With transition-state theory on ωB97M-V//r2SCAN+rVV10, we obtain for (cyclopentadienyl)tris(dimethylamido)hafnium adsorbed on a full inhibitor layer of butanoic acid (bound by nPrCOOH + OH* → C4H7O2* + H2O; 3.4 per nm²) on amorphous SiO2 with 4.1 OH per nm² (1.45 nm² cell, gas at 10 Pa) (remark: not checked against measurements; one patch of a glass that a learned potential made; the slab has a lower form; with estimated vibrations) a base-10 logarithm of the equilibrium fractional coverage of the intact adsorbate at 250 °C, without reactions of -6.8.

With transition-state theory on ωB97M-V//r2SCAN+rVV10, we obtain for tricarbonyl(cycloheptatriene)molybdenum adsorbed on a full inhibitor layer of (dimethylamino)trimethylsilane (bound by SiMe3(NMe2) + H* → SiC3H9* + C2H7N; 2.7 per nm²), less one molecule per cell, on OH-terminated amorphous Al₂O₃ (7.2 OH nm⁻²) (1.11 nm² slab cell, gas phase at 10 Pa) (remark: not checked against measurements; one patch of a glass that a learned potential made; the slab has a lower form; with estimated vibrations) a base-10 logarithm of the equilibrium fractional coverage of the intact adsorbate at 250 °C, without reactions of -5.6.

With transition-state theory on HSE06-D3(BJ)//r2SCAN+rVV10, we obtain for (ethylcyclopentadienyl)(pyrrolyl)ruthenium adsorbed on a-Si₃N₄ surface bearing 4.3 NH₂ groups and 4.3 NH groups per nm² (1.16 nm² slab cell, gas phase at 10 Pa) (remark: not checked against measurements; one patch of a glass that a learned potential made; the slab has a lower form) a base-10 logarithm of the equilibrium fractional coverage of the intact adsorbate at 250 °C, without reactions of -4.8.

With transition-state theory on r2SCAN+rVV10, we obtain for 1,3-dimethylimidazol-2-ylidene adsorbed on clean (111) facet of Cu (0.88 nm² slab cell, gas phase at 10 Pa) a base-10 logarithm of the equilibrium fractional coverage of the intact adsorbate at 250 °C, without reactions of 0.0.